First-principles data

wurtzite AlN [P63mc], (10-10) surface, 5.4 Å film / PBE+D3 (remark: doubtful: it includes the strain energy of another functional's geometry) / surface formation energy 2.6 J/m2
Cd₂Mg₂SSeTe₂ [No. 25] / PBEsol / cell volume per atom 29 Å³ per atom
orthorhombic SnAg<sub>3</sub> (100), film 9.5 angstroms in thickness / PBEsol / electronic density of states near the Fermi level (within about 0.2 eV) 0.271 states/eV per atom
hexagonal BN [P-6m2] / PBE (remark: doubtful) / hole eff. mass (directional harmonic avg.) 0.900 m_0
orthorhombic RuB<sub>2</sub>, V<sub>B</sub>[0] defect, 24-atom supercell / r2SCAN / mean radial displacement of the defect's first coordination shell (positive outward) -0.065 Å / largest atomic shift in the host crystal 0.084 Å
Al2InGaTe3Se [Immm], (010) surface, 8.8 Å film / LDA / WF 4.7 eV
hexagonal NbSiC<sub>2</sub> (11-20) [P6<sub>3</sub>mc], film 8.0 angstroms in thickness / PBE (remark: doubtful: it includes the strain energy of another functional's geometry) / surface formation energy 1.7 J/m2
RhCo2 [P-6m2] / WC / electronic density of states near the Fermi level (within about 0.4 eV) 1.157 states/eV per atom / spin polarization near the Fermi level -26.40 % / largest on-site spin moment 1.942 μ_B